First-principles data

| Formula | Symmetry | Case | Functional | Remark | Result |
|---|---|---|---|---|---|
| Co2Mn3O8 | P63mc | - | r²SCAN | not the ground state; doubtful: the cell isn't fully relaxed | net magnetization 1.15 μB/atom |
| InGaO3 | Cmc21 | - | HSE06+D3(BJ) | - | lowest optical-branch frequency at the BZ center (negative for an imaginary mode) 73.48 cm⁻¹ |
| ScWN3 | P21/m | - | PET-OMAD-S (machine-learned potential) | - | atomic volume 13.4 Å^3/atom |
| Na2NiO2 | P-3m1 | - | r²SCAN | - | largest local spin magnetic moment μ_spin 1.369 μ_B |
| LaY2TiO | P4/mmm | - | SevenNet-0 (machine-learned potential) | - | lowest optical-branch frequency at the BZ center (negative for an imaginary mode) -152.2 cm⁻¹ |
| GeAl2O4 | Ama2 | - | MACE-MPA-0 (machine-learned potential) | - | bulk modulus B 64 GPa |
| α′-CoFe | - | -2.4% (110) biaxial strain | MACE-MPA-0 (machine-learned potential) | - | strain energy 19.20 meV per atom; avg. in-plane stress (+ = tension) -11.49 GPa |
| SrRhO6I | P312 | - | GGA-PBEsol | - | theoretical E_g^dir 1.562 eV |